Task: estimate the r²SCAN+rVV10 result for the reaction O-H* + AlEt3 → O-AlEt2* + C2H6 (first ligand exchange) on non-crystalline InGaZnO<sub>4</sub> bearing 6.9 surface OH groups per nm² (1.16 nm² cell) (remark: this method missed its lab check on barriers; one patch of a glass that a learned potential made).
Answer: activation barrier (from the adsorbed state) 0.43 eV, transition-state energy (relative to the separated reactants) -1.69 eV and reverse barrier (from the adsorbed products) 2.01 eV

Task: estimate the HSE06 ΔSCF on r²SCAN+rVV10 geometries result for a C atom (in C10H24N3W; bonded to N and 3 C; C-N 1.50 Å, C-C 1.53 to 1.54 Å) of the adsorbed product of the step O-H* + W(NtBu)2(NMe2)2 → O-W(NtBu)2(NMe2)* + HNMe2 on hydroxylated monoclinic HfO2(-111), with 2.3 terminal OH and 2.3 bridging OH per nm² (coverage 0.76 per nm²) (remark: not checked against measurements; the product may have lower forms).
Answer: core-level C 1s binding-energy shift (relative to C bonded to N and 3 C in gaseous W(NtBu)2(NMe2)2) -0.41 eV

Q: What does r²SCAN give for an In atom (bonded to 6 O at 2.07 to 2.27 Å) in a-InZnO (In:Zn = 2:1) (defect-free, quenched sample 5) (remark: such values missed their lab check, which had only other elements; a learned potential made the glass)?
A: The quadrupole coupling C_Q of ¹¹⁵In is -227 MHz and the field-gradient asymmetry η is 0.62.

Task: estimate the HISS result for the fluorine-on-oxygen substitutional defect in amorphous indium-gallium-zinc oxide (In:Ga:Zn molar ratio of 2:3:1) (at an O site originally bonded to Ga at 1.86 Å, Zn at 2.05 Å, In at 2.10 Å, In at 2.30 Å) (remark: a learned potential made the glass; not checked against measurements; one site in one model).
Answer: Fermi level, counted upwards from the conduction band minimum, at which the ion takes two electrons and parts into a neutral O vacancy and a distant ion (charge +1) 0.34 eV

Q: What does r²SCAN ΔSCF give for the nearest metal to an H on metal at interstitial H (charge -1) in amorphous In-Ga-Zn-O (In:Ga:Zn = 1:2:1) (remark: not checked against measurements; a learned potential made the glass; without the cell's charged background, about 0.2 eV higher per unit of positive charge; most sites include a lasting rearrangement of the glass; most sites probably have a lower form)?
A: The core-level Ga 2p binding-energy shift (relative to its element's mean in the defect-free film, mean over 15 sites where that is Ga) is -0.30 eV, the core-level Ga 2p binding-energy shift (relative to its element's mean in the defect-free film, lowest of 15 sites where that is Ga) is -0.74 eV, the core-level Ga 2p binding-energy shift (relative to its element's mean in the defect-free film, highest of 15 sites where that is Ga) is 0.30 eV, the core-level Ga 2p binding-energy shift (relative to its element's mean in the defect-free film, mean over the 7 sites where it's bonded to 3 O and 1 H) is -0.29 eV, the core-level Ga 2p binding-energy shift (relative to its element's mean in the defect-free film, mean over the 8 sites where it's bonded to 4 O and 1 H) is -0.30 eV and the core-level Zn 2p binding-energy shift (relative to its element's mean in the defect-free film, mean over 12 sites where that is Zn) is -0.03 eV.

Q: What does transition-state theory on RPBE with PBEsol's prefactor give for a single Y atom adsorbed on Rh(110) (remark: the same calculation in r2SCAN+rVV10 missed its lab check on barriers)?
A: The rate per path of hopping in the easiest direction (25 °C) is 3.6e+10 s⁻¹.

Q: What does PBEsol give for Mg4 cluster on Ag(111) (lowest form found, unreacted with the surface) (remark: the same calculation in r2SCAN+rVV10 missed its lab check)?
A: The binding energy per atom against isolated adatoms (positive if bound) is 0.04 eV, the energy to detach one atom as an isolated adatom is 0.02 eV, the energy per atom relative to the bulk metal is 0.05 eV, the binding energy per atom against free atoms (positive if bound) is 1.67 eV and the energy to split into adsorbed clusters of 2 and 2 atoms is 0.30 eV.

Q: What does r²SCAN+rVV10 give for a short-circuited TiB<sub>2</sub>(0001)/Ga<sub>0.67</sub>Sc<sub>0.33</sub>N(0001)/TiB<sub>2</sub>(0001) capacitor with a wurtzite film and Ti-terminated electrodes (8 cation planes thick, ordered alloy with zigzag chains of the rarer cation, AlB2-type TiB2 strained to fit the film, single domain, at the interface that the polarization points away from) (remark: not checked against measurements; the electrode is strained by up to 5.3%; an interface reacted)?
A: The areal density of contacts from the film's Sc to the electrode's Ti is 10.6 per nm², the shortest length of contacts from the film's Sc to the electrode's Ti is 2.96 Å and the mean length of contacts from the film's Sc to the electrode's Ti is 2.98 Å.

Task: estimate the optB88-vdW//rev-vdW-DF2 result for the reaction chd* → cyclo[CH2CHCHCHCHCH]* + H* on Si/Ti-terminated C54-TiSi2(131) (axes a < b < c) (chd: 1,3-cyclohexadiene) (remark: the same calculation in rev-vdW-DF2 missed its lab check).
Answer: activation barrier from the adsorbed reactant 0.58 eV and energy of the transition state relative to the gas-phase reactant -1.21 eV

Task: estimate the HSE06 result for a C-for-W substitution in 2H-tungsten diselenide in P6<sub>3</sub>/mmc.
Answer: transition level above valence band (-1/-2) 1.21 eV and transition level below conduction band (-1/-2) 0.31 eV

Task: estimate the r²SCAN on r²SCAN+rVV10 geometries result for the adsorbed product of the step Si-H* + Ti(OiPr)4 → Si-Ti(OiPr)3* + iPrOH on Si<sub>0.5</sub>Ge<sub>0.5</sub>(100)(2×1) surface with one hydrogen atom bonded to each end of every dimer (coverage 0.82 per nm²) (remark: one random arrangement of the alloy; the product may have lower forms).
Answer: shift of the vacuum level by the adsorbate (relative to the adsorbate-free surface) -0.89 eV

Task: estimate the collision-limit rate theory on ωB97M-V//ωB97X-D3(BJ) result for the metathesis reaction TiH<sub>2</sub>I<sub>2</sub> + SiH<sub>4</sub> → TiH<sub>3</sub>I + SiH<sub>3</sub>I in the gas phase (remark: not checked against measurements; no saddle was found, and the real rate may be far lower; the pair may lose H2 instead).
Answer: log10 of an upper bound on the reaction probability per collision (100 °C, high-pressure limit) -15.2, log10 of an upper bound on the reaction probability per collision (200 °C, high-pressure limit) -11.8, log10 of an upper bound on the reaction probability per collision (300 °C, high-pressure limit) -9.6 and log10 of an upper bound on the reaction probability per collision (400 °C, high-pressure limit) -8.1

Task: estimate the harmonic transition-state theory on RPBE//rev-vdW-DF2 result for the elementary step SiH<sub>3</sub>N(CH<sub>3</sub>)<sub>2</sub>* → SiH<sub>2</sub>N(CH<sub>3</sub>)<sub>2</sub>* + H* on the F-precovered (10.1 per nm²) Si-terminated RhSi(011) surface of MnP type, axes b < a < c (1.58 nm² cell) (remark: the surface itself rearranges; the layer rearranges into a lower form than its reference; it may split as it lands; the layer has a lower arrangement that the search missed; counts from the reactant's rearranged layer; may include a further rebuilding of the surface; may be too fast, as any rise to the separated fragments isn't counted).
Answer: log10 of the forward rate constant in s⁻¹ (200 °C) 9.1, log10 of the forward rate constant in s⁻¹ (300 °C) 9.7 and log10 of the forward rate constant in s⁻¹ (400 °C) 10.2

Task: estimate the transition-state theory on r²SCAN+rVV10 result for a single Zn adatom on Au(111) (remark: this method missed its lab check on barriers; only a scale, as the barrier is under 3 kT).
Answer: rate per path of hopping in the easiest direction (250 °C) 2.4e+11 s⁻¹ and rate per path of hopping in the easiest direction (400 °C) 3.8e+11 s⁻¹

Q: What does DD-r²SCAN give for Cd on a lattice site in diamond-cubic germanium (in its lowest form at each charge)?
A: The relaxation volume (charge -1, Fermi level at the valence band top) is 11.1 Å³, the relaxation volume (charge -1, Fermi level at the conduction band bottom) is 3.4 Å³, the slope of the formation energy with tensile biaxial strain in the (001) plane (charge -1, Fermi level at the valence band top) is -67 meV/%, the slope of the formation energy with tensile strain under uniaxial stress along [110] (charge -1, Fermi level at the valence band top, minimum over orientations) is -58 meV/% and the slope of the formation energy with tensile strain under uniaxial stress along [110] (charge -1, Fermi level at the valence band top, maximum over orientations) is -8 meV/%.

Q: What does ωB97X-D3(BJ) give for the gas-phase protolysis Mo(N(CH3)2)4 + (CH3)3CNH2 → Mo((CH3)3CNH)(N(CH3)2)3 + HN(CH3)2?
A: The reaction entropy at 298 K and 1 bar is 3.3 J/(mol K) and the zero-point contribution to the reaction enthalpy is 1.8 kJ/mol.

Q: What does r²SCAN+rVV10 give for the removal of one surface atom as GeF4(g) on fluorinated rutile GeO<sub>2</sub>(110) surface (5.6 terminal and 5.6 bridging F per nm²) after adsorption of 1.9 HF per nm² (1.07 nm² cell) (remark: not checked against measurements; an upper bound; sensitive to the slab's thickness)?
A: The removal energy (at the easiest site found, with any ligands taken from the surface) is 2.66 eV.

Q: What does r²SCAN+rVV10//rev-vdW-DF2 give for the reaction CoCp2(g) + 1/3 (CH3)2NNH2(g) → Co(s) + 2 CpH(g) + 2/3 HCN(g) (remark: this method missed its lab check, putting depositions too far uphill)?
A: The electronic reaction energy is 0.87 eV, the reaction free energy with each gas at 1 bar (200 °C) is -0.25 eV, the reaction free energy with each gas at 1 bar (300 °C) is -0.46 eV and the reaction free energy with each gas at 1 bar (400 °C) is -0.67 eV.

Q: What does r²SCAN give for a regular Ge-Ge bond with added 2 H near the interface of GeO2 on Ge(001) (model 2) (0.0 Å into the Ge from interface 1) (remark: one site in one model; shallow levels aren't counted; the defect moves or rebonds away from this site)?
A: The stable charge across the gap of Ge is 0.00 e.

Task: estimate the rev-vdW-DF2 result for the band of the rock of CH3 bonded to N (mixed with the antisymmetric N-C stretch of CH3 bonded to N; the 3rd highest in wavenumber of 3 such; 2 modes per cell) at the reacting site after the step SiMe3* → SiMe2* + Me* (earlier: SiMe3(NMe2) dissociates at its bond to NMe2) on adsorbate-free Ru(0001) (1.0 nm² cell) (remark: such values missed their lab check in r2SCAN+rVV10; the product may have lower forms).
Answer: harmonic wavenumber (intensity-weighted mean) 1023 cm-1

Q: What does DD-r²SCAN give for a pair made of H in an interstitial position and the O vacancy in ordered Hf<sub>0.5</sub>Zr<sub>0.5</sub>O<sub>2</sub> in Pc (on the O site with 2 Hf + 2 Zr neighbours at a mean 2.19 Å, net spin 1 μB at charge 0 and 0 μB at charge -1, in a metastable form at charge 0) (remark: one charge is never the lowest (negative U); one vibration describes it poorly; such values missed their lab check)?
A: The Huang Rhys factor (charge 0, from the geometry of charge -1) is 27, the effective phonon energy (charge 0, along the 0/-1 configuration coordinate) is 34 meV, the Huang Rhys factor (charge -1, from the geometry of charge 0) is 23 and the effective phonon energy (charge -1, along the 0/-1 configuration coordinate) is 35 meV.

Task: estimate the PBEsol result for S-substituted polar orthorhombic HfO<sub>2</sub> (Pca2_1) with S on 6.25% of the anion sites (stress-free, Hf32O60S4 cell, single domain, axis 1 the long one and 3 along the polarization as counted from fluorite) (remark: not checked against measurements).
Answer: elastic constant C44 55 GPa, elastic constant C55 89 GPa and elastic constant C66 122 GPa

Q: What does rev-vdW-DF2 give for the reaction Cu(hfac)(vtms)* → Cu(CF3C(O)CC(CF3)O)(vtms)* + H* on Al-terminated θ-CuAl2(001) precovered with 1.6 hfac per nm² (1.83 nm² cell, hfac: hexafluoroacetylacetonate, vtms: vinyltrimethylsilane, SiC5H12) (remark: the surface itself rearranges; the layer rearranges into a higher form than its reference, and a lower one may exist)?
A: The C-H distance in the transition state (breaking bond) is 1.72 Å, the magnitude of the transition state's imaginary frequency (rigid slab) is 970 cm-1, the net Bader charge on the adsorbate in the transition state is -3.27 e and the zero-point correction to the forward barrier is -0.21 eV.

Task: estimate the LAK on r²SCAN geometries result for a Zn atom (bonded to 4 O; 2.73 Å from the defect) at interstitial H (charge +1; as a hydroxyl; nearest metals Zn at 2.4 Å, Zn at 2.4 Å, Zn at 2.5 Å, Zn at 2.5 Å and Zn at 2.7 Å) in amorphous Ga-Zn oxide (Ga:Zn = 1:5) (remark: such values missed their lab check; a learned potential made the glass).
Answer: quadrupole coupling C_Q of ⁶⁷Zn 25.5 MHz

Q: What does r²SCAN give for a pair made of H in an interstitial position and the Mo vacancy in 2H-molybdenum disulfide (2H polytype, at the measured lattice, charge -3, Cs symmetry, atom: the defect's H, with 1 S as neighbours) (remark: the structure may be metastable in r2SCAN)?
A: The on-site force constant (stiffest axis, with all other atoms held) is 23.6 eV/Å², the on-site force constant (middle axis, with all other atoms held) is 1.68 eV/Å², the on-site force constant (softest axis, with all other atoms held) is 1.58 eV/Å² and the harmonic zero-point energy with H less that with D is 69 meV.

Task: estimate the r²SCAN with HSE06 band edges result for a P-for-La substitution in cubic lanthanum oxide in Ia-3 (on the 8a site with 6 O neighbours at a mean 2.45 Å) (remark: r2SCAN misplaces the host's 4f levels; the host's gap may be too narrow).
Answer: transition level above valence band (+2/0) 3.28 eV and transition level below conduction band (+2/0) 1.64 eV

Q: What does HSE06 give for a pair made of Te on a lattice site and C on a lattice site in c-silicon (charge +1, spin 1/2, about C3v symmetry, nucleus: Si with 4 Si at 2.36 Å, 9.24 Å from the atom with the most spin, mean of 3 alike) (remark: sensitive to the k-mesh)?
A: The net spin on the atom (in its Voronoi cell) is 0.003 electrons, the net s spin on the atom (in its PAW sphere) is 0.001 electrons and the net p spin on the atom (in its PAW sphere) is 0.001 electrons.

Q: What does optB86b-vdW on r²SCAN geometries give for Pd diffusing by the vacancy mechanism in rhodium aluminide in Pm-3m (on Rh's site, paired with a vacancy of Rh, rich limits set by the pure elements or spontaneous vacancies, ignoring other compounds) (remark: the same calculation in r2SCAN missed its lab check; an upper bound; diffusion in real samples may be far faster)?
A: The activation energy of diffusion with equilibrium vacancies (Rh-rich) is 4.91 eV and the activation energy of diffusion with equilibrium vacancies (Al-rich) is 3.17 eV.

Task: estimate the scalar-relativistic MP2 result for an isolated pair of neutral Lu and Pb atoms (lowest electronic state found, relative to the separate atoms) (remark: not checked against measurements; lacks spin-orbit coupling, which matters here).
Answer: interaction energy (2 Å apart) 4.294 eV, interaction energy (2.2 Å apart) 0.849 eV, interaction energy (2.4 Å apart) -0.742 eV and interaction energy (2.6 Å apart) -1.738 eV

Q: What does PBEsol on r²SCAN geometries give for Ca diffusing by the vacancy mechanism in tantalum nitride in P-6m2 (on Ta's site, paired with a vacancy of Ta) (remark: the same calculation in r2SCAN missed its lab check; a structure wasn't relaxed in its final electronic state)?
A: The activation energy of diffusion at a fixed vacancy concentration is 3.01 eV.

Q: What does r²SCAN+rVV10 with PBEsol's Born charges and ε∞ give for BaZrO<sub>3</sub> (perovskite, 8 f.u. cell, 4 Hf in place of Zr) (one quasi-random cell, stress-free, space group P42/mmc, pseudocubic axes a ≤ b ≤ c, single domain at 0 K and fixed strain) (remark: not checked against measurements)?
A: The permittivity between fields of ±1 MV/cm (along c) is 41.5, the polarization induced by 1 MV/cm (along c) is 3.59 μC/cm² and the energy density stored at 1 MV/cm (along c) is 1.80 J/cm³.

Q: What does HSE06 on r²SCAN geometries give for an O atom (of a hydroxyl; neighbours Ga at 1.88 Å (which has 4 O), In at 2.12 Å (6 O); H at 0.994 Å; 0.99 Å from the defect) at interstitial H (charge +1; as a hydroxyl; nearest metals Ga at 2.5 Å, In at 2.7 Å, In at 2.7 Å, Ga at 2.8 Å and In at 3.1 Å) in a-InGaO (In:Ga = 1:1) (remark: such values missed their lab check; a learned potential made the glass)?
A: The quadrupole coupling C_Q of ¹⁷O is 6.05 MHz and the field-gradient asymmetry η is 0.73.